| Crystal | Space group | Case | Functional | Remark | Result |
|---|---|---|---|---|---|
| wurtzite AlN | P63mc | Pt on Al's site, charge +1, spin 1, about C3v symmetry, nucleus: N with 4 Al at 1.87 to 1.90 Å, 4.79 Å from the atom with the most spin, mean of 6 alike | DFT-HSE06 | - | ¹⁴N isotropic hyperfine coupling constant 1.19 MHz; nitrogen-14 anisotropic hyperfine parameter (A∥ − a)/2 0.50 MHz; ¹⁴N NQCC -0.13 MHz; quadrupole asymmetry parameter 0.33; N↑ − N↓ in the atom's Voronoi cell 0.016 electrons; s-orbital spin population in the atom's PAW sphere 0.001 electrons |
| zircon-type ZrSiO4 | - | nitrogen–nitrogen complex (NO–NO), charge -1, spin 1/2, about C1 symmetry, nucleus: N with 1 Si at 1.66 Å and 2 Zr at 2.04 to 2.19 Å, part of the defect, 2.76 Å from the atom with the most spin | r2SCAN on HSE06 geometries | this charge is never the stable one; in a test radical the isotropic part was over 25% off the all-electron value | ¹⁴N isotropic hyperfine coupling constant 14.3 MHz; nitrogen-14 anisotropic hyperfine parameter (A∥ − a)/2 7.94 MHz |
| Si2N2O | Cmc2_1, #36 | boron–fluorine complex (BSi–FO), charge -1, spin 1/2, about C1 symmetry, nucleus: N with 3 Si at 1.70 to 1.80 Å, 1.8 Å from the atom with the most spin | PBEsol on HSE06 geometries | this charge is never the stable one | ¹⁴N isotropic hyperfine coupling constant 7.09 MHz; nitrogen-14 anisotropic hyperfine parameter (A∥ − a)/2 0.72 MHz; ¹⁴N NQCC -2.20 MHz; N↑ − N↓ in the atom's Voronoi cell 0.017 electrons |
| c-BN | - | magnesium–hydrogen complex (Mg_B–H_i), charge +1, spin 1/2, about Cs symmetry, nucleus: N with 4 B at 1.55 to 1.57 Å, 2.36 Å from the atom with the most spin, mean of 2 alike | DD-PBE0 on HSE06 geometries | probably depends on the cell's size | ¹⁴N isotropic hyperfine coupling constant 3.43 MHz; nitrogen-14 anisotropic hyperfine parameter (A∥ − a)/2 3.90 MHz; ¹⁴N NQCC 0.47 MHz; N↑ − N↓ in the atom's Voronoi cell 0.060 electrons |
| wurtzite GaN | - | arsenic–lithium complex (AsN–LiGa), charge -1, spin 1/2, about C3v symmetry, nucleus: N with 3 Ga at 1.89 to 1.90 Å and 1 Li at 1.96 Å, 3.05 Å from the atom with the most spin, mean of 3 alike | PBEsol on HSE06 geometries | - | ¹⁴N isotropic hyperfine coupling constant 11.6 MHz; nitrogen-14 anisotropic hyperfine parameter (A∥ − a)/2 4.78 MHz; ¹⁴N NQCC -1.70 MHz; N↑ − N↓ in the atom's Voronoi cell 0.099 electrons |
| beta-Si3N4 | P6_3/m, #176 | substitutional bismuth impurity at the silicon site (BiSi), charge -2, spin 1/2, about Cs symmetry, nucleus: N with 3 Si at 1.74 to 1.75 Å, 3.3 Å from the atom with the most spin, mean of 2 alike | DFT-HSE06 | - | ¹⁴N isotropic hyperfine coupling constant 4.06 MHz; nitrogen-14 anisotropic hyperfine parameter (A∥ − a)/2 0.71 MHz; ¹⁴N NQCC -2.40 MHz; quadrupole asymmetry parameter 0.05; N↑ − N↓ in the atom's Voronoi cell 0.025 electrons; s-orbital spin population in the atom's PAW sphere 0.001 electrons |